First-principles data

rev-vdW-DF2 gives FeB-type TiSi(100) [Pnma] (film 16.3 angstroms in thickness) an electronic DOS in a window of about ±0.2 eV centered on the Fermi energy of 0.538 states/eV per atom.